According to r2SCAN on r2SCAN+rVV10 geometries, one triplet O2 molecule in Y₂O₃ glass (remark: not checked against measurements; a learned potential made the glass; the search can miss sites where the gas takes an electron or reacts; for the intact gas, which may also react with the glass; may be too low, as a cell with no path isn't counted; in some cells the gas reacts beyond the saddle, or the gas is partly an ion, which semilocal DFT favours, or some of the gas's spin passes to the glass, or a lower path may be missing, or counted from a lower form of the glass, or the top is approximate, as no saddle converged, or one of the path's saddles is unconfirmed, so the barrier may be too low, or the barrier is only a lower bound for its path) has a barrier to diffusion (highest point of the easiest path through the glass, relative to the lowest site, median over 3 cells) of 2.10 eV.